Simulation summary

According to HSE06, with r²SCAN's spin-orbit correction, Ba6ZrO8 (space group Fm-3m) has a computed energy gap of the photodiode's absorbing layer of 3.92 eV.

At the HSE06, with r²SCAN's spin-orbit correction level, Ag2W2O7 (space group P-1) (wavelength: 248, thickness: 2000, diameter: 50, bias: 3, gap: HSE06, bands: semilocal) shows a computed energy gap of the photodiode's absorbing layer of 2.83 eV.

According to HSE06, with r²SCAN's spin-orbit correction and a shift set by hand, Ca3 Te4 Zn1 (space group P-43m) (wavelength: 355, thickness: 2000, diameter: 80, bias: 5, gap: HSE06, bands: semilocal, shift: 0.76) (remark: with an input set by hand) has a computed energy gap of the photodiode's absorbing layer of 3.20 eV.

According to HSE06, with r²SCAN's spin-orbit correction, Mg3 Mo1 O6 (space group R3) has a computed energy gap of the photodiode's absorbing layer of 3.83 eV.

At the HSE06, with r²SCAN's spin-orbit correction level, defect chalcopyrite ZnIn2Te4 shows a computed energy gap of the photodiode's absorbing layer of 1.46 eV.

At the HSE06, with r²SCAN's spin-orbit correction level, SnSe2 (space group Fdd2) shows a computed energy gap of the photodiode's absorbing layer of 2.36 eV.

At the HSE06, with r²SCAN's spin-orbit correction level, Ni1 O2 Ra1 (space group Cmcm) shows a computed energy gap of the photodiode's absorbing layer of 2.66 eV.

According to HSE06, with r²SCAN's spin-orbit correction, O4 Sn1 Zn2 (space group P4122) (wavelength: 193, thickness: 2000, diameter: 50, bias: 3, gap: HSE06, bands: semilocal) has a computed energy gap of the photodiode's absorbing layer of 3.26 eV.

At the HSE06, without spin-orbit coupling level, Na2SiO3 (space group Cmc21) shows a computed energy gap of the photodiode's absorbing layer of 5.75 eV.

According to HSE06, without spin-orbit coupling, AlSiCN (space group P3m1) has a computed energy gap of the photodiode's absorbing layer of 4.41 eV.

At the HSE06, with r²SCAN's spin-orbit correction level, argutite (GeO2) shows a computed energy gap of the photodiode's absorbing layer of 3.82 eV.

At the HSE06, without spin-orbit coupling level, Al1 Cl3 (space group C2/m) shows a computed energy gap of the photodiode's absorbing layer of 6.62 eV.

At the HSE06, with r²SCAN's spin-orbit correction level, Cd1 In1 Sb1 Te1 (space group R3m) shows a computed energy gap of the photodiode's absorbing layer of 0.50 eV.

At the HSE06, with r²SCAN's spin-orbit correction level, In3 S5 Tl1 (space group C2/m) shows a computed energy gap of the photodiode's absorbing layer of 2.50 eV.

At the G₀W₀@r²SCAN, with r²SCAN's spin-orbit correction level, α-quartz-type GaAsO4 (space group P3121) (wavelength: 193, thickness: 1000, diameter: 30, bias: 2, gap: G0W0, bands: semilocal) shows a computed energy gap of the photodiode's absorbing layer of 6.64 eV.

At the HSE06, with r²SCAN's spin-orbit correction level, ordered ZnSiSb0.5As1.5 (space group C2) shows a computed energy gap of the photodiode's absorbing layer of 1.30 eV.